tetragonal AlZrTaO₆(100) surface (P4₂nm), 4.7 Å thick layer | GGA-PBEsol | electron affinity: 3.93 eV
Tl2TcF6 (P-3m1), Pb substituting for Tl, 1 in 6 | v2-sregTM (remark: doubtful: the average over energy may be far from the value at the Fermi level itself, and can even change the other way) | average DOS within approximately ±0.4 eV of the Fermi level: 0.919 states/eV per atom